Computed values

SCAN run on AgSe3 (#229) (remark: doubtful: it includes the strain energy of another functional's geometry) finished: formation energy = 0.05 eV atom⁻¹